Calculations on the (110) facet of tetragonal Co₂Ag intermetallic [I4/mmm] (5.7 Å film) with PBEsol yield an average nearest-neighbour interatomic distance of 2.409 Å, an extent of the slab's atomic coordinates along the surface normal of 4.099 Å and a minimum atomic pair distance r_min of 2.248 Å.